Relaxed structures from a DFT study of Zn on Al's site at the Al core of the 30° Shockley partial in AlP (F-43m)

They can include metastable forms and reference structures, such as a clean host or a free molecule. Learned potentials proposed many of the starting structures, and made any amorphous part.

The defect in the dipole's cell (Al287P288Zn, net moment 1 μB), relaxed in r2SCAN:
576
Lattice="20.7067 -18.9869 0.9243 19.6401 18.9869 -0.847 0 0 15.4947" pbc="T T T"
P 12.066 9.084 -0.366
Al 27.741 9.871 -0.305
P 16.6 5.922 -0.2
P 23.321 5.913 -0.169
Al 18.841 6.706 -0.168
Al 25.549 6.702 -0.224
P 18.814 9.074 -0.183
P 25.519 9.07 -0.228
Al 14.318 9.875 -0.249
Al 21.051 9.86 -0.178
P 14.341 12.244 -0.228
Al 16.586 13.033 -0.153
Al 23.283 13.017 -0.174
P 21.161 2.752 -0.088
Al 23.388 3.544 -0.113
Al 16.668 3.556 -0.133
P 21.054 12.231 -0.145
P 16.653 15.403 -0.069
P 23.308 15.389 -0.101
Al 14.694 0.403 0.038
Al 21.284 0.384 0.03
Al 18.899 16.202 -0.046
P 12.532 -0.444 0.127
Al 25.954 -2.77 0.218
P 30.548 -3.476 0.342
Al 12.556 -2.819 0.272
P 28.292 -6.713 0.366
Al 10.359 -6.079 0.448
Al 30.533 -5.845 0.448
P 10.396 -3.753 0.453
P 8.101 -6.761 0.571
Al 5.881 -2.794 0.682
Zn 32.828 -2.768 0.775
P 5.931 -0.411 0.815
Al 3.772 0.427 0.92
P 39.807 -0.408 1.023
Al 37.584 0.387 1.081
P 33.05 -0.389 1.176
P 4.087 2.783 1.158
Al 6.362 3.553 1.223
P 6.42 5.924 1.324
Al 33.345 3.628 1.409
P 33.357 5.988 1.453
Al 8.682 6.69 1.498
Al 10.944 9.91 1.547
P 9.253 -0.592 1.612
P 11.03 2.715 1.607
P 31.103 2.947 1.601
P 13.215 5.918 1.646
Al 28.881 6.764 1.598
P 28.87 9.122 1.617
Al 13.27 3.549 1.721
P 26.672 5.931 1.709
Al 15.464 6.708 1.724
P 15.448 9.077 1.699
Al 24.401 9.857 1.717
P 24.397 12.226 1.746
P 17.797 2.759 1.825
P 24.508 2.756 1.83
Al 20.032 3.546 1.837
Al 26.722 3.56 1.76
P 19.965 5.914 1.776
Al 22.199 6.702 1.767
P 22.17 9.071 1.755
Al 17.691 9.866 1.752
P 17.707 12.237 1.784
Al 19.945 13.027 1.802
P 29.062 -0.405 1.923
Al 24.649 0.387 1.94
P 20.002 15.401 1.883
Al 22.236 16.204 1.862
P 15.722 -0.399 2.029
P 22.426 -0.408 1.971
Al 11.358 0.386 1.981
Al 17.944 0.394 1.982
Al 31.136 0.65 1.959
P 18.095 -16.22 2.123
Al 20.326 -15.419 2.086
P 20.329 -3.56 2.104
Al 15.852 -2.768 2.133
Al 22.564 -2.776 2.107
P 20.393 -13.044 2.165
Al 22.634 -12.255 2.173
Al 15.946 -12.231 2.222
P 15.944 -9.864 2.248
P 22.657 -9.881 2.201
Al 18.177 -9.083 2.203
Al 24.903 -9.094 2.242
P 18.153 -6.713 2.188
P 24.895 -6.72 2.216
Al 20.389 -5.929 2.171
P 13.634 -3.571 2.231
P 27.1 -3.55 2.196
Al 29.363 -2.765 2.211
Al 13.676 -5.942 2.269
Al 27.144 -5.926 2.278
Al 9.225 -2.897 2.304
P 29.411 -9.91 2.379
Al 11.469 -9.106 2.376
P 11.455 -6.745 2.409
P 31.672 -6.691 2.414
Al 6.981 -5.979 2.518
Al 33.934 -5.912 2.627
P 6.999 -3.614 2.568
Al 7.242 0.397 2.624
P 33.992 -3.564 2.705
Al 36.232 -2.803 2.807
P 2.747 -0.407 2.868
Al 0.533 0.401 2.921
P 36.465 -0.422 3.001
Al 34.263 0.396 3.056
P 7.544 2.718 3.144
P 34.411 2.779 3.317
Al 32.244 6.753 3.41
Al 9.825 3.464 3.48
Al 29.999 3.7 3.547
P 9.819 5.857 3.462
P 29.993 6.041 3.534
P 12.066 9.081 3.507
Al 12.064 6.696 3.562
Al 25.55 6.715 3.649
P 25.525 9.083 3.645
Al 14.319 9.868 3.628
Al 27.75 9.886 3.566
P 14.34 12.239 3.649
P 14.406 2.753 3.696
P 27.834 2.773 3.698
Al 16.656 3.543 3.745
P 16.595 5.912 3.675
P 23.325 5.918 3.703
Al 18.838 6.702 3.707
P 18.817 9.072 3.69
Al 21.054 9.863 3.696
P 21.067 12.236 3.728
Al 16.586 13.028 3.724
Al 23.3 13.029 3.699
Al 27.94 0.395 3.844
P 21.162 2.755 3.782
Al 23.385 3.549 3.759
P 16.653 15.401 3.816
P 23.358 15.407 3.77
Al 18.894 16.199 3.834
P 19.087 -0.405 3.912
P 25.737 -0.411 3.911
Al 14.539 0.394 3.932
Al 21.304 0.388 3.895
P 21.433 -16.212 4.018
Al 23.679 -15.414 4.028
Al 19.205 -2.773 4.033
P 12.278 -0.409 4.047
Al 16.994 -15.414 4.074
P 17.045 -13.037 4.146
P 23.752 -13.042 4.113
Al 19.279 -12.249 4.109
P 19.292 -9.875 4.138
Al 21.531 -9.09 4.134
P 21.514 -6.718 4.116
Al 17.034 -5.932 4.127
Al 23.757 -5.936 4.139
P 16.98 -3.564 4.065
P 23.698 -3.565 4.067
Al 25.94 -2.776 4.099
Al 26.002 -12.256 4.176
P 26.035 -9.879 4.192
Al 14.829 -9.089 4.197
P 14.807 -6.724 4.189
P 28.299 -6.701 4.24
P 30.575 -3.474 4.228
Al 12.492 -2.774 4.151
P 12.602 -9.88 4.283
Al 28.288 -9.088 4.291
Al 10.306 -5.917 4.33
Al 30.551 -5.873 4.322
P 10.258 -3.51 4.341
P 8.095 -6.735 4.444
Al 5.957 -2.791 4.55
Al 32.879 -2.785 4.618
P 6.226 -0.415 4.641
Al 3.958 0.394 4.766
P 39.746 -0.409 4.908
Al 31.092 0.646 4.941
P 33.153 -0.419 5.001
Al 37.53 0.396 4.967
P 4.12 2.764 5.024
Al 6.382 3.542 5.08
P 6.429 5.918 5.186
Al 33.353 3.631 5.273
P 33.357 5.989 5.332
P 31.124 2.919 5.445
Al 8.686 6.689 5.365
Al 10.946 9.901 5.422
P 10.985 2.684 5.507
P 13.203 5.899 5.524
Al 28.874 6.773 5.487
P 28.866 9.128 5.492
Al 13.246 3.523 5.605
Al 26.708 3.566 5.627
P 19.968 5.913 5.65
P 26.666 5.936 5.581
Al 15.457 6.695 5.599
Al 22.201 6.7 5.641
P 15.447 9.067 5.572
P 22.17 9.068 5.629
Al 17.692 9.859 5.625
Al 24.401 9.852 5.592
P 24.392 12.22 5.625
P 17.803 2.758 5.696
P 24.497 2.758 5.702
Al 20.037 3.545 5.71
P 17.712 12.231 5.655
Al 19.95 13.026 5.672
P 20.012 15.4 5.749
Al 22.245 16.208 5.722
P 15.739 -0.406 5.839
P 29.147 -0.374 5.773
Al 17.956 0.393 5.824
Al 24.616 0.389 5.83
P 22.402 -0.411 5.854
P 18.082 -16.215 6.001
Al 20.318 -15.416 5.963
P 20.389 -13.042 6.039
Al 22.629 -12.247 6.048
Al 20.386 -5.932 6.048
P 20.324 -3.562 5.984
Al 15.852 -2.773 5.989
Al 22.558 -2.778 5.986
Al 15.947 -12.231 6.098
P 15.943 -9.864 6.128
P 22.657 -9.875 6.074
Al 18.176 -9.084 6.081
Al 24.904 -9.09 6.119
P 18.151 -6.714 6.068
P 24.901 -6.714 6.089
Al 13.68 -5.949 6.125
P 13.636 -3.579 6.062
P 27.118 -3.541 6.066
Al 29.373 -2.734 6.103
Al 11.236 0.376 6.067
Al 11.468 -9.111 6.219
P 11.457 -6.751 6.214
Al 27.15 -5.92 6.155
P 29.412 -9.91 6.25
P 31.669 -6.697 6.296
Al 6.977 -5.99 6.405
Al 9.197 -2.892 6.405
Al 33.929 -5.931 6.5
P 6.977 -3.629 6.482
P 33.968 -3.552 6.602
Al 36.238 -2.781 6.68
P 2.771 -0.399 6.671
Al 0.55 0.402 6.749
Al 7.118 0.418 6.714
P 36.4 -0.403 6.895
Al 34.179 0.421 7.009
P 7.505 2.754 7.041
P 9.206 -0.583 7.085
P 34.389 2.79 7.198
P 9.812 5.871 7.338
Al 32.234 6.761 7.287
Al 9.802 3.483 7.368
Al 29.997 3.638 7.407
P 29.998 5.998 7.395
Al 12.062 6.697 7.436
P 12.067 9.082 7.383
Al 27.741 9.871 7.445
P 16.602 5.918 7.548
Al 25.547 6.703 7.529
P 25.518 9.071 7.521
Al 14.32 9.868 7.496
P 14.345 12.243 7.516
P 14.431 2.757 7.566
P 27.817 2.782 7.559
Al 23.386 3.544 7.64
Al 16.669 3.554 7.615
P 23.32 5.913 7.58
Al 18.843 6.703 7.581
P 18.817 9.072 7.565
Al 21.053 9.858 7.571
P 21.057 12.229 7.603
Al 16.595 13.029 7.593
Al 23.286 13.017 7.574
P 23.312 15.388 7.647
Al 27.971 0.42 7.676
P 21.159 2.752 7.661
P 16.659 15.402 7.678
Al 18.907 16.204 7.701
P 19.053 -0.402 7.794
P 25.76 -0.402 7.759
Al 14.695 0.403 7.786
Al 21.281 0.384 7.779
P 21.439 -16.212 7.884
Al 23.687 -15.416 7.888
P 16.96 -3.558 7.941
P 23.706 -3.562 7.937
Al 19.19 -2.77 7.907
P 12.533 -0.445 7.875
Al 16.982 -15.418 7.954
P 17.041 -13.042 8.022
P 23.755 -13.044 7.978
Al 19.275 -12.251 7.985
Al 26.007 -12.266 8.043
P 19.293 -9.878 8.012
Al 21.531 -9.091 8.01
P 21.517 -6.719 7.989
Al 17.023 -5.928 8.002
Al 23.759 -5.933 8.013
Al 12.556 -2.819 8.02
Al 25.949 -2.767 7.97
P 26.036 -9.887 8.064
Al 14.817 -9.085 8.073
P 14.79 -6.715 8.066
P 28.296 -6.707 8.117
P 30.56 -3.477 8.112
P 12.582 -9.859 8.158
Al 28.287 -9.094 8.166
Al 10.359 -6.079 8.196
Al 30.545 -5.874 8.205
P 10.397 -3.753 8.201
P 8.101 -6.761 8.319
Al 5.884 -2.795 8.43
Al 32.835 -2.727 8.534
P 5.932 -0.411 8.562
Al 3.773 0.427 8.668
P 39.795 -0.405 8.764
Al 37.569 0.392 8.823
P 32.996 -0.364 8.908
P 4.088 2.783 8.906
Al 6.363 3.553 8.971
P 6.42 5.924 9.072
Al 33.313 3.617 9.164
P 33.351 5.979 9.202
Al 8.682 6.688 9.246
P 31.087 2.917 9.321
Al 10.944 9.9 9.299
P 9.254 -0.593 9.361
P 11.03 2.714 9.354
P 13.215 5.917 9.394
Al 28.884 6.758 9.351
P 15.45 9.074 9.443
P 28.87 9.117 9.364
Al 13.27 3.548 9.468
Al 26.73 3.553 9.521
P 19.967 5.913 9.526
P 26.674 5.925 9.458
Al 15.465 6.705 9.471
Al 22.201 6.7 9.518
P 22.171 9.07 9.505
Al 17.693 9.864 9.499
Al 24.402 9.856 9.467
P 17.71 12.236 9.531
P 24.397 12.225 9.496
Al 19.948 13.027 9.548
P 29.006 -0.425 9.615
P 17.798 2.758 9.574
P 24.511 2.755 9.58
Al 20.034 3.545 9.588
P 20.005 15.401 9.629
Al 22.238 16.204 9.609
P 22.423 -0.409 9.72
Al 11.359 0.386 9.729
Al 17.947 0.394 9.732
Al 24.646 0.385 9.696
Al 20.322 -15.419 9.833
P 15.723 -0.399 9.777
P 18.087 -16.219 9.87
P 20.39 -13.046 9.912
Al 22.632 -12.257 9.921
P 22.655 -9.883 9.948
P 18.151 -6.716 9.935
Al 20.386 -5.931 9.918
P 20.326 -3.562 9.85
P 27.095 -3.561 9.941
Al 15.852 -2.768 9.881
Al 22.561 -2.777 9.855
Al 31.064 0.64 9.923
Al 15.94 -12.237 9.971
P 15.942 -9.869 9.996
Al 18.175 -9.086 9.951
Al 24.901 -9.097 9.991
P 24.892 -6.724 9.963
Al 13.676 -5.943 10.017
Al 27.14 -5.932 10.032
P 13.634 -3.571 9.979
Al 29.341 -2.745 9.987
P 29.41 -9.911 10.128
Al 11.468 -9.108 10.126
Al 9.225 -2.898 10.052
P 11.455 -6.746 10.157
P 31.669 -6.698 10.172
Al 6.982 -5.98 10.267
P 7 -3.615 10.317
Al 33.932 -5.937 10.371
P 33.98 -3.564 10.449
Al 7.242 0.396 10.372
Al 36.249 -2.788 10.55
P 2.742 -0.406 10.612
P 36.46 -0.416 10.743
Al 0.527 0.401 10.665
Al 34.24 0.361 10.844
P 7.543 2.717 10.892
P 34.391 2.757 11.061
Al 9.825 3.463 11.227
P 9.819 5.856 11.21
Al 32.24 6.748 11.159
Al 30.033 3.675 11.299
P 29.995 6.026 11.281
Al 12.064 6.694 11.31
P 12.066 9.078 11.258
Al 27.752 9.882 11.315
P 14.406 2.753 11.444
P 27.857 2.754 11.444
P 16.594 5.913 11.423
Al 25.555 6.71 11.399
P 18.816 9.073 11.438
P 25.527 9.08 11.393
Al 14.319 9.866 11.369
Al 21.054 9.863 11.444
P 14.341 12.236 11.389
Al 23.299 13.029 11.447
P 21.166 2.754 11.533
Al 16.656 3.544 11.493
Al 23.392 3.545 11.511
P 23.328 5.916 11.452
Al 18.837 6.702 11.455
P 21.066 12.237 11.476
Al 16.585 13.03 11.468
P 23.357 15.407 11.518
Al 21.311 0.387 11.649
Al 27.969 0.366 11.592
P 16.65 15.401 11.558
Al 18.89 16.2 11.576
P 19.092 -0.405 11.663
P 25.744 -0.411 11.659
Al 14.539 0.394 11.68
P 21.43 -16.212 11.764
Al 16.973 -15.425 11.822
Al 23.677 -15.415 11.774
P 16.98 -3.564 11.813
P 23.694 -3.568 11.811
Al 19.206 -2.773 11.781
Al 25.935 -2.775 11.846
P 12.279 -0.409 11.795
P 17.039 -13.046 11.893
P 23.751 -13.043 11.86
Al 19.273 -12.254 11.856
Al 26.001 -12.257 11.924
P 19.289 -9.879 11.885
P 26.035 -9.88 11.94
Al 14.828 -9.091 11.945
Al 21.528 -9.093 11.882
P 14.807 -6.725 11.936
P 21.511 -6.721 11.862
Al 17.034 -5.933 11.874
Al 23.754 -5.938 11.886
Al 12.492 -2.774 11.899
P 12.602 -9.883 12.03
Al 28.288 -9.088 12.042
P 28.3 -6.701 11.99
P 30.574 -3.461 11.981
Al 10.306 -5.918 12.078
Al 30.55 -5.861 12.081
P 10.258 -3.511 12.089
P 8.095 -6.738 12.192
Al 5.956 -2.791 12.298
Al 32.883 -2.77 12.415
P 6.224 -0.415 12.388
Al 3.955 0.394 12.512
Al 31.13 0.632 12.526
P 39.745 -0.409 12.652
Al 37.527 0.391 12.723
P 33.196 -0.432 12.814
P 4.118 2.764 12.77
Al 6.381 3.541 12.827
P 6.428 5.917 12.933
Al 33.342 3.624 13.025
P 33.361 5.986 13.077
Al 8.685 6.689 13.112
P 31.134 2.895 13.213
Al 28.882 6.764 13.231
P 28.869 9.122 13.24
Al 10.943 9.908 13.17
P 10.984 2.684 13.255
P 13.203 5.9 13.272
P 26.672 5.927 13.329
Al 15.455 6.699 13.345
P 15.444 9.07 13.319
Al 24.4 9.852 13.339
P 17.803 2.759 13.443
Al 13.245 3.524 13.352
Al 26.729 3.553 13.367
P 19.968 5.914 13.397
Al 22.201 6.7 13.387
P 22.17 9.069 13.377
Al 17.689 9.863 13.372
P 17.708 12.234 13.402
P 24.392 12.22 13.373
Al 19.946 13.027 13.419
P 29.189 -0.368 13.524
P 24.51 2.754 13.452
Al 20.037 3.546 13.457
P 20.006 15.401 13.495
Al 22.24 16.208 13.469
P 15.74 -0.406 13.587
P 22.417 -0.41 13.608
Al 17.957 0.393 13.572
Al 24.638 0.384 13.583
P 18.078 -16.218 13.744
Al 20.313 -15.418 13.709
P 20.326 -3.561 13.732
Al 15.853 -2.773 13.737
Al 22.561 -2.777 13.733
P 20.387 -13.044 13.786
Al 15.947 -12.232 13.845
Al 22.627 -12.249 13.795
P 22.655 -9.876 13.821
Al 18.177 -9.084 13.828
P 18.152 -6.714 13.815
P 24.898 -6.717 13.835
Al 20.387 -5.931 13.795
P 13.636 -3.58 13.81
P 27.109 -3.543 13.803
Al 11.236 0.376 13.814
P 15.945 -9.864 13.875
Al 24.902 -9.091 13.866
Al 13.68 -5.949 13.873
Al 27.147 -5.918 13.904
Al 29.366 -2.726 13.87
P 29.411 -9.912 13.998
Al 11.469 -9.112 13.966
P 11.457 -6.752 13.961
P 31.669 -6.695 14.045
Al 6.976 -5.991 14.152
Al 33.933 -5.918 14.243
P 6.976 -3.629 14.23
Al 9.196 -2.892 14.153
P 33.974 -3.576 14.34
Al 36.211 -2.794 14.425
P 2.771 -0.399 14.418
Al 0.549 0.4 14.496
Al 7.116 0.418 14.461
P 36.426 -0.414 14.657
P 9.205 -0.583 14.831
Al 34.211 0.417 14.782
P 7.504 2.753 14.788
P 34.404 2.794 14.942
Al 32.238 6.762 15.028
Al 9.801 3.483 15.115
Al 30.013 3.636 15.143
P 9.812 5.871 15.086
P 30.004 5.998 15.148
Al 12.061 6.7 15.183
P 14.43 2.757 15.314
P 27.833 2.781 15.314
Al 28.019 0.418 15.418
P 19.055 -0.401 15.541
P 25.797 -0.401 15.52
P 21.438 -16.213 15.629
Al 23.685 -15.417 15.634
Al 16.989 -15.414 15.702
P 23.753 -13.046 15.724
Al 19.279 -12.249 15.732
P 21.519 -6.717 15.737
Al 17.024 -5.927 15.749
P 16.962 -3.557 15.688
P 23.709 -3.56 15.685
Al 19.192 -2.769 15.655
P 17.047 -13.038 15.769
Al 26.005 -12.268 15.79
P 19.295 -9.876 15.759
P 26.033 -9.89 15.811
Al 14.819 -9.083 15.819
Al 21.533 -9.089 15.757
P 14.792 -6.714 15.813
Al 23.761 -5.932 15.759
P 12.584 -9.858 15.905
Al 28.283 -9.095 15.913
